formula; symmetry; theory; formation enthalpy [eV atom⁻¹]; experimental value
BaCdSbH; P3m1, no. 156; r²SCAN; -0.77; -
Tc₃Mn; Pm3̄m, no. 221; r²SCAN; 0.06; -
ordered CuGaTe₁.₅S₀.₅; C2, no. 5; r2SCAN+rVV10; -0.39; -
ordered Mg₀.₅Zn₀.₅PtSn; I4̄2d, no. 122; r2SCAN+rVV10; -0.60; -
KTaW₂O₉; Cm, no. 8; r²SCAN; -2.53; -
wurtzite NH₄F; -; r2SCAN+rVV10; -0.95; formation enthalpy -464 kJ/mol (solid, 298 K)
RhCdH₃; Pm3̄m, no. 221; r²SCAN; -0.01; -
K₃Sb; P6₃/mmc, no. 194; r2SCAN+rVV10; -0.55; formation enthalpy -45 kcal/mol (Na3Bi type, 298 K)
ScCoSi; Pnma, no. 62; r²SCAN; -0.78; -
Hg3HfCl6; R-3; HSE06+D3; -1.28; -
BaNb₂WSe₆; R32, no. 155; r2SCAN+rVV10; -1.20; -
SiOTe; Cmc2₁, no. 36; r2SCAN+rVV10; -1.44; -